Computed values

## barium-doped HfO2 in the polar Pca2_1 phase, Ba on 3.12% of cation sites with compensating V_O on 1.56% of O sites, (111) film, εxx = εyy = -1%, single SQS cell (Hf31BaO63), lowest unconstrained switching pathway found, 32 f.u. switched
LDA results
remark: not checked against measurements
polarisation switching barrier: 39.7 meV per formula unit